DFT results

With DFT-HSE06, we obtain for the (10-10) surface of Mg4Pt2PdAu (space group R-3m) (3.9 Å film) a calculated band gap of 0.00 eV.
With PBEsol+DMFT, we obtain for monoclinic CoNi(0 0 1) surface (space group C2/m) (film 11.3 angstroms in thickness) a calculated band gap of 0.00 eV.
With DFT-HSE06, we obtain for tetragonal InLu2Ni2(1 0 0) surface (space group P4/mbm) (film 7.2 angstroms in thickness) a calculated band gap of 0.00 eV.
With HSE03, we obtain for the (100) surface of Cu5Sn (space group Cmmm) (3.8 Å film) a calculated band gap of 0.00 eV. Experimentally, bulk Cu5Sn (phase not stated) has a band gap of 0 eV (metallic, no gap).
Calculations on rhombohedral Ga4Mn3(0001) surface (space group R-3m) (film 13.0 angstroms in thickness) with DFT-HSE06 yield a calculated band gap of 0.00 eV.
With HISS, we obtain for orange mercury(II) iodide (space group I41/amd) a calculated band gap of 2.59 eV. Experimentally, HgI2 (α, tetragonal) has a band gap of 2.13 eV (direct).
With DFT-HSE06, we obtain for InGa (space group Cmmm) a calculated band gap of 0.00 eV.
With vdW-DF2, we obtain for orthorhombic S3SnTeW(0 1 0) surface (space group Imm2) (film 8.7 angstroms in thickness) a calculated band gap of 0.24 eV.
Calculations on cubic SrTl3(1 1 1) surface (space group Pm-3m) (film 14.1 angstroms in thickness) with DFT-HSE06 yield a calculated band gap of 0.00 eV.
With DFT-HSE06, we obtain for orthorhombic Au6BiSb3Sn2 (space group Amm2) a calculated band gap of 0.00 eV.
With HSE03+SOC, we obtain for the (100) surface of Y2Pt2Bi (space group P4/mbm) (7.9 Å film) a calculated band gap of 0.00 eV.
Calculations on a film, in (100) orientation, of Au4BiPd4 (about 9 Å thick, orientation given in the ordered crystal's axes, with copper in place of the outermost gold) with HISS yield a calculated band gap of 0.00 eV.
With DFT-PBEsol, we obtain for tetragonal Cu2ScY(1 1 0) surface (space group P4/mmm) (film 7.0 angstroms in thickness) a calculated band gap of 0.00 eV.
Calculations on orthorhombic AlIn3N5Sc(1 0 0) surface (space group Imm2) (film 6.9 angstroms in thickness) with DFT-r2SCAN yield a calculated band gap of 0.82 eV.
Calculations on orthorhombic Ag2SeSiTe2 (space group Cmc21) with B3LYP yield a calculated band gap of 1.48 eV.
With DFT-r2SCAN, we obtain for a (100) film of NbRh5 (about 8 Å thick) a calculated band gap of 0.00 eV.